Task: estimate the MACE-MPA-0 (machine-learned potential) result for MoGeSi [Pmn21] (remark: without LO-TO splitting).
Answer: ω_max(Γ) 343 cm^-1

Q: What does DFT-r2SCAN give for the (010) surface of TiTaCoAl3 [Amm2] (5.5 Å film)?
A: The workfunction is 4.30 eV.

Q: What does optB88-vdW give for ZnCdHg2S4 [P-42m]?
A: The calculated bandgap is 0.25 eV.

Q: What does SevenNet-0 (machine-learned potential) give for the (11-20) surface of LaYO3 [P3m1] (5.7 Å film)?
A: The surface energy per unit area is 1.09 J/m2.